Computed values

formula	symmetry	system	method	remark	result
chalcopyrite copper aluminum diselenide	-	uniaxially strained by +1% along [001]	SCAN	-	E_strained − E_unstrained 0.313 meV/atom; stress along the uniaxial loading direction (positive for tension) 0.500 GPa
LaYFe2CGe2	Cm	[100] axis strained by +1%, remaining dimensions unchanged	PET-OMat-S (machine-learned potential)	-	E_strained − E_unstrained 1.133 meV/atom; stress along the uniaxial loading direction (positive for tension) 2.086 GPa
ordered Hg0.75Mg0.25S	Amm2	+3.6% [001]/[010] shear strain	r²SCAN	-	E_strained − E_unstrained 2.432 meV/atom; shear stress component 0.861 GPa
MoPt2 intermetallic	Immm	(010)-plane biaxial strain: +2%, cell clamped out of plane	SevenNet-l3i5 (machine-learned potential)	-	E_strained − E_unstrained 20.54 meV/atom; mean in-plane stress σ∥ (positive = tensile) 10.08 GPa
ordered Ga0.5Al0.5Se	I4/mcm	(001)-plane biaxial strain: +1.5%, cell clamped out of plane	GGA-PBEsol	-	E_strained − E_unstrained 2.056 meV/atom; mean in-plane stress σ∥ (positive = tensile) 1.054 GPa
NaLiMgZrSe4	P2/m	[100] axis strained by -1.5%, remaining dimensions unchanged	CHGNet 0.3.0 (machine-learned potential)	-	E_strained − E_unstrained 0.932 meV/atom; stress along the uniaxial loading direction (positive for tension) -0.836 GPa
Cu3AsS3Se	Cm	(010)-plane biaxial strain: -2.25%, cell clamped out of plane	MACE-MPA-0 (machine-learned potential)	-	E_strained − E_unstrained 9.054 meV/atom; mean in-plane stress σ∥ (positive = tensile) -3.515 GPa
BaCa2Sn intermetallic	Cmcm	+1.6% equibiaxial strain in (001)	MACE-MPA-0 (machine-learned potential)	doubtful: it relaxed to a cell whose proportions differ from the given one's by over 8%	E_strained − E_unstrained 2.730 meV/atom; mean in-plane stress σ∥ (positive = tensile) 0.656 GPa
ordered Co3Si0.5Ge1.5	Cm	uniaxially strained by -2.4% along [001]	PET-OMAD-S (machine-learned potential)	-	E_strained − E_unstrained 5.474 meV/atom; stress along the uniaxial loading direction (positive for tension) -6.099 GPa
hexagonal tungsten disilicide	-	uniaxially strained by +0.8% along [1-100]	GGA-PBEsol	-	E_strained − E_unstrained 1.015 meV/atom; stress along the uniaxial loading direction (positive for tension) 3.063 GPa
In3GaP3Sb	Cm	uniaxially strained by -1.5% along [010]	GGA-PBEsol	-	E_strained − E_unstrained 1.569 meV/atom; stress along the uniaxial loading direction (positive for tension) -1.225 GPa
Ti4AlN3 MAX phase	-	+2.4% equibiaxial strain in (0001)	MACE-MPA-0 (machine-learned potential)	-	E_strained − E_unstrained 15.21 meV/atom; mean in-plane stress σ∥ (positive = tensile) 8.677 GPa
HfNiGa intermetallic	P-62m	[0001] axis strained by +3%, remaining dimensions unchanged	GGA-PBEsol	doubtful: the k-mesh, or the interpolation on it, may be too coarse	E_strained − E_unstrained 8.538 meV/atom; stress along the uniaxial loading direction (positive for tension) 5.660 GPa
SiSSe	P21/c	[001] axis strained by +2%, remaining dimensions unchanged	DFT-LDA	-	E_strained − E_unstrained 1.483 meV/atom; stress along the uniaxial loading direction (positive for tension) 1.277 GPa
titanium oxide (Ti6O)	P-31m	(11-20)-plane biaxial strain: -3.6%, cell clamped out of plane	GFN1-xTB (tight binding)	-	E_strained − E_unstrained 44.64 meV/atom; mean in-plane stress σ∥ (positive = tensile) -15.23 GPa
calcium manganese phosphide (CaMn2P2)	I4/mmm	(001)-plane biaxial strain: +1%, cell clamped out of plane	MACE-MPA-0 (machine-learned potential)	-	E_strained − E_unstrained 2.541 meV/atom; mean in-plane stress σ∥ (positive = tensile) 2.682 GPa
NiAs-type aluminum arsenide	P63/mmc	-1% equibiaxial strain in (0001)	CHGNet 0.3.0 (machine-learned potential)	-	E_strained − E_unstrained 1.367 meV/atom; mean in-plane stress σ∥ (positive = tensile) -1.317 GPa
La3In2Ga intermetallic	P-3m1	(11-20)-plane biaxial strain: +1.6%, cell clamped out of plane	MACE-MPA-0 (machine-learned potential)	-	E_strained − E_unstrained 4.989 meV/atom; mean in-plane stress σ∥ (positive = tensile) 1.610 GPa
perovskite-type Mn4C	-	uniaxially strained by +3.6% along [001]	r²SCAN	doubtful	E_strained − E_unstrained 1.040 meV/atom; stress along the uniaxial loading direction (positive for tension) 1.144 GPa
SnGe4Se3Te2	I4mm	+1% biaxial strain in the (110) plane	MACE-MPA-0 (machine-learned potential)	-	E_strained − E_unstrained 1.691 meV/atom; mean in-plane stress σ∥ (positive = tensile) 1.005 GPa
barium titanium selenide	P3m1	+3% [0001]/[11-20] shear strain	PET-OMat-S (machine-learned potential)	-	E_strained − E_unstrained 1.913 meV/atom; shear stress component 0.755 GPa
niobium diphosphide	C2/m	+2% equibiaxial strain in (001)	r²SCAN	-	E_strained − E_unstrained 11.71 meV/atom; mean in-plane stress σ∥ (positive = tensile) 5.471 GPa
lead chromium tungsten oxide (Pb2CrWO6)	Fm-3m	uniaxially strained by +1.6% along [110]	CHGNet 0.3.0 (machine-learned potential)	-	E_strained − E_unstrained -3.575 meV/atom; stress along the uniaxial loading direction (positive for tension) 0.170 GPa
wurtzite InSb	P63mc	+2.25% shear strain between [11-20] and [0001]	r2SCAN+D3(BJ)	-	E_strained − E_unstrained 0.967 meV/atom; shear stress component 0.400 GPa
WSSe	P3m1	+1.5% biaxial strain in the (0001) plane, other dimensions held	PET-OMat-S+D3(BJ) (machine-learned potential)	-	E_strained − E_unstrained 6.404 meV/atom; mean in-plane stress σ∥ (positive = tensile) 3.613 GPa
α-PbO2-type GeO2	Pbcn	-3% biaxial strain in the (010) plane	rigid-ion Morse (force field)	-	E_strained − E_unstrained 30.66 meV/atom; mean in-plane stress σ∥ (positive = tensile) -18.01 GPa
zinc tin antimonide	I-42d	uniaxially strained by +3% along [100]	DFT-LDA	-	E_strained − E_unstrained 3.978 meV/atom; stress along the uniaxial loading direction (positive for tension) 1.460 GPa
Bi4Te4SeS	P2/m	[010] axis strained by -2.25%, remaining dimensions unchanged	r2SCAN+D3(BJ)	-	E_strained − E_unstrained 4.224 meV/atom; stress along the uniaxial loading direction (positive for tension) -1.865 GPa
Mn5Fe2Ni7 intermetallic	P4/mmm	+1.2% equibiaxial strain in (001)	SevenNet-l3i5 (machine-learned potential)	-	E_strained − E_unstrained 1.459 meV/atom; mean in-plane stress σ∥ (positive = tensile) 1.670 GPa
In3Al2P5	R3m	-2% biaxial strain in the (11-20) plane	GFN1-xTB (tight binding)	-	E_strained − E_unstrained 7.348 meV/atom; mean in-plane stress σ∥ (positive = tensile) -2.430 GPa
Rh2RuAl4	R3m	+2% biaxial strain in the (0001) plane, other dimensions held	r²SCAN	-	E_strained − E_unstrained 12.22 meV/atom; mean in-plane stress σ∥ (positive = tensile) 6.481 GPa
Al8SiCN4S2	Amm2	-1.5% uniaxial strain along [100]	MACE-MPA-0 (machine-learned potential)	-	E_strained − E_unstrained 1.324 meV/atom; stress along the uniaxial loading direction (positive for tension) -2.030 GPa